Relaxed structures from a DFT study of an α-In2Se3-type monolayer of Ga2Se2Te (Se-Ga-Te-Ga-Se from the bottom)

They can include metastable forms, forms that only their symmetry keeps from distorting, and reference structures, such as a clean host or a free molecule. Many lattices were held, and may come from another functional.

A free-standing sheet (2 Ga, 2 Se and 1 Te atoms), relaxed in r2SCAN+rVV10 with the lattice free:
5
Lattice="3.3436 -1.9304 0 3.3436 1.9304 0 0 0 21" pbc="T T F"
Se 0 0 7.184
Ga 2.229 0 8.29
Te 2.229 0 10.825
Ga 4.458 0 12.6
Se 0 0 13.816

A free-standing sheet (2 Ga, 2 Se and 1 Te atoms), relaxed in r2SCAN+rVV10:
5
Lattice="3.3436 -1.9304 0 3.3436 1.9304 0 0 0 21" pbc="T T F"
Se 5.35 0 7.32
Ga 0.892 0 8.504
Te 3.121 0 10.5
Ga 5.35 0 12.496
Se 0.892 0 13.68

A free-standing sheet (2 Ga, 2 Se and 1 Te atoms), relaxed in r2SCAN+rVV10:
5
Lattice="3.3436 -1.9304 0 3.3436 1.9304 0 0 0 21" pbc="T T F"
Se 0.142 0.039 7.189
Ga 2.367 0.037 8.291
Te 2.216 -0.004 10.822
Ga 4.327 -0.039 12.615
Se 6.552 -0.034 13.828

A free-standing sheet (2 Ga, 2 Se and 1 Te atoms), relaxed in r2SCAN+rVV10:
5
Lattice="3.3436 -1.9304 0 3.3436 1.9304 0 0 0 21" pbc="T T F"
Se 6.212 0 7.15
Ga 1.75 0 8.247
Te 2.329 0 10.72
Ga 4.913 0 12.589
Se 0.398 0 13.795

A free-standing sheet (2 Ga, 2 Se and 1 Te atoms), relaxed in r2SCAN+rVV10:
5
Lattice="3.3436 -1.9304 0 3.3436 1.9304 0 0 0 21" pbc="T T F"
Se 2.675 0 7.191
Ga 4.904 0 8.291
Te 4.904 0 10.823
Ga 2.675 0 12.598
Se 0.446 0 13.811

A free-standing sheet (2 Ga, 2 Se and 1 Te atoms), relaxed in r2SCAN+rVV10 with the lattice free:
5
Lattice="3.268 -1.8868 0 3.268 1.8868 0 0 0 21" pbc="T T F"
Se 5.229 0 7.277
Ga 0.871 0 8.491
Te 3.05 0 10.5
Ga 5.229 0 12.509
Se 0.871 0 13.723

A free-standing sheet (2 Ga, 2 Se and 1 Te atoms), relaxed in r2SCAN+rVV10 with the lattice free:
5
Lattice="3.3567 -1.938 0 3.364 1.9506 0 0 0 21" pbc="T T F"
Se 2.68 -1.165 7.109
Ga 1.529 0.791 8.205
Te 2.54 0.35 10.5
Ga 5.01 -0.933 12.795
Se 3.922 0.987 13.891

A free-standing sheet (2 Ga, 2 Se and 1 Te atoms), relaxed in r2SCAN+rVV10 with the lattice free:
5
Lattice="3.3668 -1.9154 0 3.3668 1.9154 0 0 0 21" pbc="T T F"
Se 6.269 0 7.15
Ga 1.767 0 8.248
Te 2.349 0 10.72
Ga 4.939 0 12.589
Se 0.388 0 13.793

A free-standing sheet (2 Ga, 2 Se and 1 Te atoms), relaxed in r2SCAN+rVV10 with the lattice free:
5
Lattice="3.3485 -1.9332 0 3.3485 1.9332 0 0 0 21" pbc="T T F"
Se 2.679 0 7.193
Ga 4.911 0 8.291
Te 4.911 0 10.823
Ga 2.679 0 12.597
Se 0.446 0 13.809

A free-standing sheet (2 Ga, 2 Se and 1 Te atoms), relaxed in r2SCAN+rVV10:
5
Lattice="3.3436 -1.9304 0 3.3436 1.9304 0 0 0 21" pbc="T T F"
Se 2.668 -1.16 7.1
Ga 1.519 0.783 8.207
Te 2.531 0.34 10.5
Ga 4.985 -0.935 12.793
Se 3.899 0.972 13.9

A free-standing sheet (2 Ga, 2 Se and 1 Te atoms), relaxed in r2SCAN with the lattice free:
5
Lattice="3.3592 -1.9394 0 3.3592 1.9394 0 0 0 21" pbc="T T F"
Se 0 0 7.212
Ga 2.239 0 8.312
Te 2.239 0 10.853
Ga 4.479 0 12.629
Se 0 0 13.841

A free-standing sheet (2 Ga, 2 Se and 1 Te atoms), relaxed in r2SCAN:
5
Lattice="3.3592 -1.9394 0 3.3592 1.9394 0 0 0 21" pbc="T T F"
Se 5.375 0 7.322
Ga 0.896 0 8.5
Te 3.135 0 10.5
Ga 5.375 0 12.5
Se 0.896 0 13.678

A free-standing sheet (2 Ga, 2 Se and 1 Te atoms), relaxed in r2SCAN:
5
Lattice="3.3592 -1.9394 0 3.3592 1.9394 0 0 0 21" pbc="T T F"
Se 0.143 0.04 7.19
Ga 2.379 0.038 8.285
Te 2.231 -0.003 10.823
Ga 4.344 -0.04 12.619
Se 6.579 -0.035 13.827

A free-standing sheet (2 Ga, 2 Se and 1 Te atoms), relaxed in r2SCAN:
5
Lattice="3.3592 -1.9394 0 3.3592 1.9394 0 0 0 21" pbc="T T F"
Se 6.341 0 7.143
Ga 1.864 0 8.232
Te 2.292 0 10.739
Ga 4.852 0 12.592
Se 0.327 0 13.794

A free-standing sheet (2 Ga, 2 Se and 1 Te atoms), relaxed in r2SCAN:
5
Lattice="3.3592 -1.9394 0 3.3592 1.9394 0 0 0 21" pbc="T T F"
Se 2.687 0 7.192
Ga 4.927 0 8.287
Te 4.927 0 10.824
Ga 2.687 0 12.601
Se 0.448 0 13.81

A free-standing sheet (2 Ga, 2 Se and 1 Te atoms), relaxed in r2SCAN with the lattice free:
5
Lattice="3.281 -1.8943 0 3.281 1.8943 0 0 0 21" pbc="T T F"
Se 5.25 0 7.275
Ga 0.875 0 8.484
Te 3.062 0 10.5
Ga 5.25 0 12.516
Se 0.875 0 13.725

A free-standing sheet (2 Ga, 2 Se and 1 Te atoms), relaxed in r2SCAN with the lattice free:
5
Lattice="3.3752 -1.9487 0 3.3819 1.9601 0 0 0 21" pbc="T T F"
Se 2.706 -1.162 7.104
Ga 1.548 0.803 8.191
Te 2.538 0.361 10.5
Ga 5.035 -0.952 12.809
Se 3.94 0.976 13.896

A free-standing sheet (2 Ga, 2 Se and 1 Te atoms), relaxed in r2SCAN with the lattice free:
5
Lattice="3.3838 -1.9247 0 3.3838 1.9247 0 0 0 21" pbc="T T F"
Se 6.391 0 7.143
Ga 1.873 0 8.234
Te 2.316 0 10.738
Ga 4.888 0 12.593
Se 0.323 0 13.792

A free-standing sheet (2 Ga, 2 Se and 1 Te atoms), relaxed in r2SCAN with the lattice free:
5
Lattice="3.3641 -1.9422 0 3.3641 1.9422 0 0 0 21" pbc="T T F"
Se 2.691 0 7.195
Ga 4.934 0 8.287
Te 4.934 0 10.825
Ga 2.691 0 12.6
Se 0.449 0 13.807

A free-standing sheet (2 Ga, 2 Se and 1 Te atoms), relaxed in r2SCAN:
5
Lattice="3.3592 -1.9394 0 3.3592 1.9394 0 0 0 21" pbc="T T F"
Se 2.688 -1.16 7.095
Ga 1.534 0.789 8.193
Te 2.527 0.351 10.5
Ga 5.01 -0.947 12.807
Se 3.917 0.967 13.905

A free-standing sheet (2 Ga, 2 Se and 1 Te atoms), relaxed in PBEsol with the lattice free:
5
Lattice="3.3309 -1.9231 0 3.3309 1.9231 0 0 0 21" pbc="T T F"
Se 0 0 7.194
Ga 2.221 0 8.306
Te 2.221 0 10.855
Ga 4.441 0 12.636
Se 0 0 13.856

A free-standing sheet (2 Ga, 2 Se and 1 Te atoms), relaxed in PBEsol:
5
Lattice="3.3309 -1.9231 0 3.3309 1.9231 0 0 0 21" pbc="T T F"
Se 5.329 0 7.327
Ga 0.888 0 8.522
Te 3.109 0 10.5
Ga 5.329 0 12.478
Se 0.888 0 13.673

A free-standing sheet (2 Ga, 2 Se and 1 Te atoms), relaxed in PBEsol:
5
Lattice="3.3309 -1.9231 0 3.3309 1.9231 0 0 0 21" pbc="T T F"
Se 1.123 0.38 7.182
Ga 3.399 0.385 8.32
Te 2.233 -0.375 10.493
Ga 3.302 -0.193 12.817
Se 5.488 -0.197 13.942

A free-standing sheet (2 Ga, 2 Se and 1 Te atoms), relaxed in PBEsol:
5
Lattice="3.3309 -1.9231 0 3.3309 1.9231 0 0 0 21" pbc="T T F"
Se 5.635 0 7.277
Ga 1.166 0 8.431
Te 2.663 0 10.569
Ga 5.297 0 12.508
Se 0.783 0 13.715

A free-standing sheet (2 Ga, 2 Se and 1 Te atoms), relaxed in PBEsol:
5
Lattice="3.3309 -1.9231 0 3.3309 1.9231 0 0 0 21" pbc="T T F"
Se 2.665 0 7.15
Ga 4.885 0 8.258
Te 4.885 0 10.807
Ga 2.665 0 12.652
Se 0.444 0 13.855

A free-standing sheet (2 Ga, 2 Se and 1 Te atoms), relaxed in PBEsol with the lattice free:
5
Lattice="3.2485 -1.8755 0 3.2485 1.8755 0 0 0 21" pbc="T T F"
Se 5.198 0 7.267
Ga 0.866 0 8.496
Te 3.032 0 10.5
Ga 5.198 0 12.504
Se 0.866 0 13.733

A free-standing sheet (2 Ga, 2 Se and 1 Te atoms), relaxed in PBEsol with the lattice free:
5
Lattice="3.287 -1.8978 0 3.2713 1.8705 0 0 0 21" pbc="T T F"
Se 5.321 -0.013 7.274
Ga 0.949 -0.028 8.49
Te 2.823 0.124 10.5
Ga 5.305 -0.075 12.51
Se 0.904 -0.072 13.726

A free-standing sheet (2 Ga, 2 Se and 1 Te atoms), relaxed in PBEsol with the lattice free:
5
Lattice="3.3021 -1.9065 0 3.3138 1.9268 0 0 0 21" pbc="T T F"
Se 2.528 -1.262 7.118
Ga 1.404 0.677 8.262
Te 2.627 0.275 10.5
Ga 4.97 -0.772 12.738
Se 3.909 1.129 13.882

A free-standing sheet (2 Ga, 2 Se and 1 Te atoms), relaxed in PBEsol with the lattice free:
5
Lattice="3.2592 -1.8854 0 3.2592 1.8854 0 0 0 21" pbc="T T F"
Se 5.291 0 7.268
Ga 0.945 0 8.484
Te 2.816 0 10.508
Ga 5.266 0 12.509
Se 0.892 0 13.731

A free-standing sheet (2 Ga, 2 Se and 1 Te atoms), relaxed in PBEsol with the lattice free:
5
Lattice="3.3147 -1.9138 0 3.3147 1.9138 0 0 0 21" pbc="T T F"
Se 2.652 0 7.139
Ga 4.862 0 8.256
Te 4.862 0 10.805
Ga 2.652 0 12.656
Se 0.442 0 13.865

A free-standing sheet (2 Ga, 2 Se and 1 Te atoms), relaxed in PBEsol:
5
Lattice="3.3309 -1.9231 0 3.3309 1.9231 0 0 0 21" pbc="T T F"
Se 2.564 -1.258 7.121
Ga 1.423 0.688 8.256
Te 2.631 0.276 10.5
Ga 5 -0.807 12.744
Se 3.926 1.1 13.879

A free-standing sheet (2 Ga, 2 Se and 1 Te atoms), relaxed in LDA with the lattice free:
5
Lattice="3.2822 -1.895 0 3.2822 1.895 0 0 0 21" pbc="T T F"
Se 0 0 7.183
Ga 2.188 0 8.292
Te 2.188 0 10.829
Ga 4.376 0 12.669
Se 0 0 13.874

A free-standing sheet (2 Ga, 2 Se and 1 Te atoms), relaxed in LDA:
5
Lattice="3.2822 -1.895 0 3.2822 1.895 0 0 0 21" pbc="T T F"
Se 5.251 0 7.333
Ga 0.875 0 8.527
Te 3.063 0 10.5
Ga 5.251 0 12.473
Se 0.875 0 13.667

A free-standing sheet (2 Ga, 2 Se and 1 Te atoms), relaxed in LDA:
5
Lattice="3.2822 -1.895 0 3.2822 1.895 0 0 0 21" pbc="T T F"
Se 0.968 0.361 7.189
Ga 3.189 0.375 8.328
Te 2.215 -0.506 10.536
Ga 3.392 -0.105 12.773
Se 5.552 -0.125 13.908

A free-standing sheet (2 Ga, 2 Se and 1 Te atoms), relaxed in LDA:
5
Lattice="3.2822 -1.895 0 3.2822 1.895 0 0 0 21" pbc="T T F"
Se 5.459 0 7.312
Ga 1.062 0 8.478
Te 2.674 0 10.54
Ga 5.281 0 12.484
Se 0.84 0 13.687

A free-standing sheet (2 Ga, 2 Se and 1 Te atoms), relaxed in LDA:
5
Lattice="3.2822 -1.895 0 3.2822 1.895 0 0 0 21" pbc="T T F"
Se 2.626 0 7.159
Ga 4.814 0 8.268
Te 4.814 0 10.798
Ga 2.626 0 12.638
Se 0.438 0 13.841

A free-standing sheet (2 Ga, 2 Se and 1 Te atoms), relaxed in LDA with the lattice free:
5
Lattice="3.2227 -1.8607 0 3.2227 1.8607 0 0 0 21" pbc="T T F"
Se 5.156 0 7.292
Ga 0.859 0 8.512
Te 3.008 0 10.5
Ga 5.156 0 12.488
Se 0.859 0 13.708

A free-standing sheet (2 Ga, 2 Se and 1 Te atoms), relaxed in LDA with the lattice free:
5
Lattice="3.2356 -1.8681 0 3.2347 1.8665 0 0 0 21" pbc="T T F"
Se 5.219 -0.016 7.295
Ga 0.911 -0.035 8.507
Te 2.84 0.103 10.5
Ga 5.23 -0.026 12.493
Se 0.897 -0.03 13.705

A free-standing sheet (2 Ga, 2 Se and 1 Te atoms), relaxed in LDA with the lattice free:
5
Lattice="3.271 -1.8885 0 3.2833 1.9098 0 0 0 21" pbc="T T F"
Se 2.498 -1.255 7.145
Ga 1.387 0.666 8.281
Te 2.61 0.269 10.5
Ga 4.926 -0.758 12.719
Se 3.874 1.128 13.855

A free-standing sheet (2 Ga, 2 Se and 1 Te atoms), relaxed in LDA with the lattice free:
5
Lattice="3.232 -1.8699 0 3.232 1.8699 0 0 0 21" pbc="T T F"
Se 5.241 0 7.293
Ga 0.932 0 8.501
Te 2.8 0 10.507
Ga 5.223 0 12.492
Se 0.887 0 13.706

A free-standing sheet (2 Ga, 2 Se and 1 Te atoms), relaxed in LDA with the lattice free:
5
Lattice="3.2853 -1.8968 0 3.2853 1.8968 0 0 0 21" pbc="T T F"
Se 2.628 0 7.161
Ga 4.818 0 8.268
Te 4.818 0 10.799
Ga 2.628 0 12.637
Se 0.438 0 13.839

A free-standing sheet (2 Ga, 2 Se and 1 Te atoms), relaxed in LDA:
5
Lattice="3.2822 -1.895 0 3.2822 1.895 0 0 0 21" pbc="T T F"
Se 5.35 0.023 7.321
Ga 0.968 -0.021 8.509
Te 2.777 0.165 10.5
Ga 5.316 -0.07 12.491
Se 0.905 -0.097 13.679

A free-standing sheet (2 Ga, 2 Se and 1 Te atoms), relaxed in LDA:
5
Lattice="3.2822 -1.895 0 3.2822 1.895 0 0 0 21" pbc="T T F"
Se 2.514 -1.25 7.142
Ga 1.392 0.666 8.278
Te 2.606 0.264 10.5
Ga 4.933 -0.78 12.722
Se 3.872 1.101 13.858

A free-standing sheet (8 Ga, 8 Se and 4 Te atoms), loosely relaxed in r2SCAN+rVV10:
20
Lattice="6.6871 -3.8608 0 6.6871 3.8608 0 0 0 21" pbc="T T F"
Se 6.105 -3.227 6.855
Se 2.947 -1.22 6.974
Se 6.161 0.86 7.285
Se 9.736 -1.302 7.436
Ga 1.527 0.639 7.8
Ga 8.418 0.747 7.894
Ga 5.313 -1.255 7.959
Ga 10.134 -1.572 9.834
Te 5.259 -2.089 10.407
Te 2.194 0.105 10.425
Te 8.515 0.278 10.549
Te 5.807 2.226 10.815
Ga 5.472 -0.176 12.053
Ga 1.714 0.959 12.871
Ga 8.736 0.942 13.136
Ga 5.134 2.887 13.255
Se 7.235 -0.907 13.757
Se 3.991 0.804 13.879
Se 10.877 1.003 14.111
Se 7.486 2.872 14.129

A free-standing sheet (4 Ga, 4 Se and 2 Te atoms), loosely relaxed in r2SCAN+rVV10:
10
Lattice="3.3436 -1.9304 0 6.6871 3.8608 0 0 0 21" pbc="T T F"
Se 6.685 1.675 5.952
Ga 8.727 1.381 7.073
Se 3.085 -0.332 7.8
Ga 1.095 0.102 9.247
Te 5.753 2.187 9.552
Te 2.52 0.442 11.445
Ga 8.683 1.658 11.752
Se 6.712 2.083 13.199
Ga 1.372 0.195 13.926
Se 3.441 -0.112 15.045
